First-principles data

orthorhombic TaV2C (No. 63) | MS-B86bl | density of states N(E) averaged over approximately EF ± 0.2 eV 0.404 states/eV per atom
tetragonal Hf4MnRh3 (No. 123), +2.4% axial strain along [110] at fixed cross-section | PET-OMAD-S (machine-learned potential) | strain energy 7.164 meV per atom | uniaxial stress (tension positive) 5.734 GPa